First-principles data

With r²SCAN, we obtain for Zn on Hf's site near the interface of amorphous HfO2 on amorphous InGaZn4O7 (1.9 Å into the amorphous HfO2 from interface 2, at a site bonded to 8 O) (remark: one site in one model; shallow levels aren't counted; includes a wider rearrangement of the stack) an energetically favored charge state with the Fermi level at the top of the valence band of amorphous InGaZn$_{4}$O$_{7}$ of 0.00 e and a q(E$_{F}$ = E$_{CBM}$), a-InGaZn$_{4}$O$_{7}$ of -2 e.